[r2SCAN+rVV10] TiN(111), with a full layer of F in the places of the next N, surface Ti atom (bonded to 3 N and 3 F; 1.3 Å below the surface's top heavy atom; one of 12 alike) (remark: an idealized termination): bond length Ti-N = 2.04 Å, bond length Ti-F = 2.13 Å
[HSE06 ΔSCF on r2SCAN geometries] InGaZnO₄ (amorphous, low density, 5.53 g/cm³), O atom (neighbours Ga at 1.81 Å (which has 4 O), Ga at 1.83 Å (4 O); 2.63 Å from the defect) at an O vacancy holding one H (charge +1; as H on metal; the missing O was bonded to 1 In, 2 Ga and 1 Zn; nearest metals Ga at 1.7 Å, In at 2.5 Å, Ga at 2.6 Å, Zn at 2.7 Å and Ga at 3.4 Å) (remark: not checked against measurements; a learned potential made the glass; without the cell's charged background, about 0.2 eV higher per unit of positive charge): core-level O 1s binding-energy shift (relative to its element's mean in the defect-free film) = -0.54 eV
[r2SCAN on r2SCAN+rVV10 geometries] a-Si₂N₂O, one He atom, at the minimum-energy site of one simulation cell, centre 2.76 Å from the closest atom of the guest-free glass, closest contact He···N = 2.78 Å (remark: not checked against measurements; a learned potential made the glass): solution energy (from the free gas, negative if bound) = 0.06 eV
[PBE0-D3(BJ)/SMD//B3LYP-D4] CH₃C(O)OOH + SiHF(GeH₃)₂ reaction yielding CH₃COOH + SiF(OH)(GeH₃)₂ in water, undissociated solutes at 1 mol L⁻¹ in pure water, no explicit solvent molecules (remark: checked against only a few measurements): Gibbs energy of reaction at 25 °C = -428.2 kJ/mol
[r²SCAN] a-InGaZnO (In:Ga:Zn = 2:2:1) with one O atom replaced by N, oxygen site, original nearest neighbors: Ga 1.84 Å, Zn 2.02 Å, In 2.09 Å (remark: a learned potential made the glass; not checked against measurements, and a related check on crystals missed; a single hole may be bound too weakly; one site in one model): transition level below conduction band (+1/0) = 0.89 eV, transition level below conduction band (0/-1) = 0.03 eV, transition level above valence band (+1/0) = 0.45 eV, transition level above valence band (0/-1) = 1.31 eV
[RPBE//r2SCAN+rVV10] hydroxylated α-cristobalite SiO₂(101) with 4.9 single silanols per nm², reaction O-Hf(MeCp)2(OMe)* + NH3 → O-Hf(MeCp)2(NH2)* + MeOH (co-reactant's ligand exchange; following O-H* + Hf(MeCp)2Me(OMe) → O-Hf(MeCp)2(OMe)* + CH4; the grafted Hf is bonded to one O of the surface), cell cross-section 1.63 nm² parallel to the surface (remark: not checked against measurements): adsorption energy before reaction (negative if bound) = -0.14 eV, reaction energy (from the separated reactants to the separated products) = 0.52 eV, reaction energy (from the separated reactants to the separated products, at the best site found) = 0.34 eV, reaction energy (from the separated reactants to the adsorbed products, before desorption) = 0.38 eV, desorption energy of the gaseous product = 0.15 eV
[rev-vdW-DF2 on r2SCAN+rVV10 geometries] borosilicate glass (Si₃₀B₈O₇₂ model, Si:B = 15:4), reaction B-O + H2O → B-OH + H-O of one molecule with one B-O bond, at one 1.36 Å bond chosen for a low-energy saddle point, where the B under attack has 3 O neighbours and the leaving O has 1 B and 1 Si, its other bond lying at 141° to this one (remark: the same calculation in r2SCAN+rVV10 missed its lab check on reaction energies; the glass is a bond-switching model): reaction energy (from the free gas and the empty glass, negative if favourable) = -0.40 eV
[r²SCAN] interstitial N at the metastable form of the Σ5 (310)[001] symmetric tilt grain boundary in θ-CuAl2, area per solute atom of 0.91 nm² (remark: not checked against measurements; a lower structure may exist): Rice-Wang change in the work of separation per solute atom (negative if embrittling) (solute at its most stable site on either fracture surface) = 0.01 eV, change in the work of separation per area (solute at its most stable site on either fracture surface) = 0.00 J/m², free-surface segregation energy from an interstitial site in bulk CuAl2 (negative if bound) (solute at its most stable site on either fracture surface) = -0.51 eV
[r2SCAN+rVV10//rev-vdW-DF2] surface reaction SiH₃I(ads) → SiH₂I(ads) + H(ads) on C49-TiSi₂(021) with Si termination (lattice parameters a < c < b) (remark: not checked against measurements): reaction energy (each species adsorbed separately) = -1.31 eV
[RPBE] the Σ21 (541)[-111] symmetric tilt grain boundary in bcc Mo (remark: the same calculation in r2SCAN missed its lab check): grain boundary energy = 1.749 J/m²
[r2SCAN+rVV10] Sn-substituted HfO₂ with the tetragonal P42/nmc structure and an Sn cation fraction of 6.25%, lattice-matched to the polar phase's (111) plane under +2% biaxial strain, own minimum-energy orientation, cation disorder from a single Hf₃₀Sn₂O₆₄ SQS (remark: the tetragonal cell is distorted, and is tetragonal only on average): volume per cation site = 33.59 Å³, mean in-plane stress (positive if tensile) = 1.3 GPa
[RPBE] interstitial F at the coincidence interface of B20 CoSi(001) with Ta-terminated WC-type TaN(0001), 1 solute per 1.54 nm², 8:21 surface unit cell match, twist angle 0°, TaN strain -0.5% and -1.5% (remark: the same calculation in r2SCAN missed its lab check; an idealized interface, with no sites tried inside the TaN; the interface was relaxed in a higher electronic state; the host has moments that may be an artifact; the conductor would break within itself first): Rice-Wang change in the work of separation per solute atom (negative if embrittling) (solute on the TaN fracture surface) = -3.34 eV